Computed values

Within r²SCAN+rVV10, a film of monoclinic ZrSe₃(001) on tetragonal Cu₂WS₄(001) is found to have a work of interfacial separation of 0.257 J/m², a shortest distance across the interface of 3.51 Å and an interface dipole potential of -0.0559 eV.
the AlSb₀.₀₆₂₅As₀.₉₃₇₅/Al₀.₅Ga₀.₅As₀.₈₇₅Sb₀.₁₂₅ interface, strained to InP (001) was studied in HSE06+SOC, where its conduction band offset Ec(Al₀.₅Ga₀.₅As₀.₈₇₅Sb₀.₁₂₅) − Ec(AlAs₀.₉₃₇₅Sb₀.₀₆₂₅) equals 0.0852 eV, its valence band offset Ev(AlAs₀.₉₃₇₅Sb₀.₀₆₂₅) − Ev(Al₀.₅Ga₀.₅As₀.₈₇₅Sb₀.₁₂₅) equals -0.320 eV, its calculated band gap of AlSb0.0625As0.9375 equals 1.56 eV and its calculated band gap of Al₀.₅Ga₀.₅As₀.₈₇₅Sb₀.₁₂₅ equals 1.32 eV.
La₂SnSe in I4₁/amd, No. 141 was studied in r²SCAN+rVV10, where its magnetization M equals 0.00 μ_B/atom.
a film of tetragonal AgTcO₄(001) on cubic SrTe(100) was studied in r²SCAN+rVV10, where its work of interfacial separation equals 0.633 J/m², its shortest distance across the interface equals 2.55 Å and its interface dipole potential equals 0.837 eV.